DFT results

At the HSE06 with spin–orbit coupling level, InP0.0625Sb0.9375/Zn0.0625Cd0.5625Mg0.375Te on MgTe(110) (remark: this method failed a lab check: barrier for electrons) shows a conduction-band edge of the second layer above that of the first layer of 0.840 eV.